Calculated properties

1. Mg1 Pb2 Se4 Zn1 in P-42m: DFT (PBEsol) hole mass (harmonic mean over directions) 0.469 m_e
2. Bi2 O7 Sc2 Sr1 in R32: r2SCAN meta-GGA (remark: doubtful: two programs disagree under PBEsol) hole mass (harmonic mean over directions) 5.541 m_e
3. As2 Pd1 in C2/c: DFT-LDA (remark: doubtful: the gap is so narrow that the bands may be inverted) hole mass (harmonic mean over directions) 0.219 m_e
4. Al2 In3 P4 Sb1 in R3m: r2SCAN meta-GGA hole mass (harmonic mean over directions) 0.267 m_e
5. Br8 Cd2 Ge1 Sn1 in P-1: vdW-DF2 (remark: doubtful) hole mass (harmonic mean over directions) 1.407 m_e
6. Br1 Ca1 Se1 Tl1 in R3m: rVV10 hole mass (harmonic mean over directions) 0.497 m_e
7. Hg1 S2 Se2 Zn3 in P3m1: r2SCAN meta-GGA hole mass (harmonic mean over directions) 0.348 m_e
8. CsLiS in P-6m2: TASK (remark: doubtful) hole mass (harmonic mean over directions) 1.642 m_e
9. Ag2 Au2 Se1 Te1 in Cmm2: r2SCAN+D3(BJ) hole mass (harmonic mean over directions) 0.272 m_e, highest zone-centre vibration of the computed cell 221.6 cm⁻¹
10. In3YSb2Se6 in Cm: DFT (PBEsol) hole mass (harmonic mean over directions) 0.268 m_e, shear modulus (Hill average) 16.58 GPa, Young's modulus (Hill average) 42.90 GPa, Poisson's ratio (Hill average) 0.294, longitudinal speed of sound in a polycrystal 3.122 km/s
11. Ga1 Li1 O4 Zn2 in I-42m: r2SCAN meta-GGA hole mass (harmonic mean over directions) 0.868 m_e
12. Cs1 La1 Te2 in R3m: r2SCAN meta-GGA hole mass (harmonic mean over directions) 0.645 m_e
13. Ge2 Sr1 Te3 in P-3m1: rSCAN hole mass (harmonic mean over directions) 0.275 m_e
14. Ag2 Ge1 S4 Sr1 in I222: v2-sregTM hole mass (harmonic mean over directions) 0.443 m_e
15. Au2 Br1 Cs3 in Immm: DFT (PBEsol) hole mass (harmonic mean over directions) 0.833 m_e, shear modulus (Hill average) 4.86 GPa, Young's modulus (Hill average) 12.69 GPa, Poisson's ratio (Hill average) 0.304, longitudinal speed of sound in a polycrystal 1.810 km/s
16. Br4 Te4 Ti1 Zr1 in C2: r2SCAN+D3(BJ) (remark: doubtful) hole mass (harmonic mean over directions) 0.991 m_e
17. Ca1 S3 in Aea2: GLLB-SC hole mass (harmonic mean over directions) 0.802 m_e
18. Be1 Hg1 Mg2 S6 Zn2 in C2: r2SCAN+D4 hole mass (harmonic mean over directions) 0.641 m_e
19. Cd1 Mg2 O4 Zn1 in Amm2: HLE16 (remark: doubtful) hole mass (harmonic mean over directions) 1.626 m_e
20. H4 Se3 Te1 Tl4 in P1: N12 hole mass (harmonic mean over directions) 2.025 m_e
21. C6 Si5 Ti1 in P3m1: r2SCAN+D3(BJ)-ATM hole mass (harmonic mean over directions) 0.755 m_e
22. RbKAu2C4 in P-4m2: DFT (PBEsol) (remark: doubtful) hole mass (harmonic mean over directions) 0.690 m_e
23. Rb2CaCdF6 in Fm-3m: rev-vdW-DF2 hole mass (harmonic mean over directions) 1.588 m_e
24. AgIn2AlF6 in Fm-3m: DFT-LDA (remark: doubtful) hole mass (harmonic mean over directions) 5.001 m_e
25. ilmenite-type CaPbO3 in R-3: r2SCAN+rVV10 (remark: doubtful) hole mass (harmonic mean over directions) 2.647 m_e
26. Al4 As1 P2 Sb1 in Amm2: N12 hole mass (harmonic mean over directions) 0.270 m_e, shear modulus (Hill average) 42.99 GPa, Young's modulus (Hill average) 108.4 GPa, Poisson's ratio (Hill average) 0.261, Vickers hardness (empirical estimate) 6.491 GPa
27. KCaSb in P63/mmc: mBEEF hole mass (harmonic mean over directions) 0.204 m_e
28. LuSc3C2F4 in Cm: HSE06+D3(BJ) (remark: doubtful) hole mass (harmonic mean over directions) 0.956 m_e
29. CsRbZn2P2 in P-3m1: DFT (PBEsol) hole mass (harmonic mean over directions) 0.184 m_e, shear modulus (Hill average) 26.89 GPa, Young's modulus (Hill average) 65.70 GPa, elastic constant C11 105.2 GPa, elastic constant C12 30.02 GPa
30. Cs1 Na2 S4 Ta1 in I-42m: r2SCAN meta-GGA (remark: doubtful) hole mass (harmonic mean over directions) 2.191 m_e
31. Au1 Rh1 S2 in R-3m: TASK hole mass (harmonic mean over directions) 0.682 m_e
32. Ca1 Ge1 Mg1 in P4/nmm: r2SCAN meta-GGA (remark: doubtful) hole mass (harmonic mean over directions) 0.215 m_e